Simulation summary

orthorhombic AIS, (1 0 0) slab, 7.0 Å slab by vdW-DF2 -> E_vac − E_CBM 5.04 eV
K3OBr (P4/mbm), (100) surface, 14.5 Å film by DFT (r2SCAN) -> E_vac − E_CBM 0.62 eV
Cs1 K1 Na2 Te2 (P-3m1), (10-10) slab, 4.6 Å slab by AM05 -> E_vac − E_CBM 1.32 eV
Al1 As1 Ga1 N1 (Pmn21), (1 0 0) slab, 6.9 Å slab by r²SCAN+D4 -> E_vac − E_CBM 3.64 eV
S3 Se1 Sn1 Ti1 (Imm2), (1 1 0) slab, 15.1 Å slab by hybrid DFT (HSE06) -> E_vac − E_CBM 5.38 eV
Hg1 Se4 Zn3 (P3m1), (11-20) slab, 4.1 Å slab by hybrid DFT (HSE06) -> E_vac − E_CBM 3.31 eV
Ge1 Ni1 Ta2 (P21/m), (0 1 0) slab, 5.4 Å slab by DFT (r2SCAN) -> E_vac − E_CBM 4.25 eV
In1 Sb1 Sn2 Te5 (P21), nanosheet, 2-layer stack by hybrid DFT (HSE06) -> E_vac − E_CBM 3.49 eV
copper aluminium diselenide (P42/m), (1 0 1) slab, 16.7 Å slab by PBEsol+D3(BJ) -> E_vac − E_CBM 3.61 eV
Pb2CdSe2Te (Immm), (010) surface, 9.1 Å film by r²SCAN+rVV10+SOC -> E_vac − E_CBM 4.02 eV
Be1 Cl6 Sb1 Tl1 (P3), nanosheet, 2-layer stack by rVV10 (remark: doubtful) -> E_vac − E_CBM 1.96 eV
Hf1 S8 Zr3, Te_S defect (next to 3 Zr) in a sheet, site fraction 1/24 by DFT-LDA -> E_vac − E_CBM 5.53 eV
Cr1 Ge1 O4 (I41md), (1 1 0) slab, 4.4 Å slab by DFT (r2SCAN) -> E_vac − E_CBM 6.56 eV
AgPb2ClBr4 (C2/m), (100) surface, 11.9 Å film by MS1 -> E_vac − E_CBM 4.17 eV
Hg2 Se1 Te1 (Pmn21), (1 1 0) slab, 12.0 Å slab by PBEsol+D3 -> E_vac − E_CBM 4.21 eV
Li3AlGa2O6 (Cm), (010) surface, 9.2 Å film by DFT (PBEsol) -> E_vac − E_CBM 4.10 eV
Al1 Ca1 H1 Si1 (P3m1), (11-20) slab, 10.3 Å slab by DFT (r2SCAN) -> E_vac − E_CBM 3.69 eV
Ba1 La1 N1 O1 (R3m), (11-20) slab, 9.4 Å slab by r²SCAN+rVV10 -> E_vac − E_CBM 1.19 eV
Al3 As5 Ga2 (Cm), (0 1 0) slab, 8.0 Å slab by vdW-DF3-opt2 -> E_vac − E_CBM 4.28 eV
In3SeF7 (P3m1), sheet, 2 layers by r²SCAN+D4 (remark: doubtful) -> E_vac − E_CBM 4.37 eV
Cd1 Cu2 Ge1 S3 Te1 (Cm), (0 1 0) slab, 4.0 Å slab by DFT (r2SCAN) -> E_vac − E_CBM 4.17 eV
O7 Sc2 Zr2 (C2/m), (0 1 0) slab, 8.9 Å slab by optB88-vdW -> E_vac − E_CBM 3.08 eV
I5 Li1 Na4 (Immm), (1 0 0) slab, 8.9 Å slab by hybrid DFT (HSE06) -> E_vac − E_CBM 2.09 eV
bismuth oxyselenide (C2/c), (1 0 0) slab, 12.4 Å slab by hybrid DFT (HSE06) -> E_vac − E_CBM 2.64 eV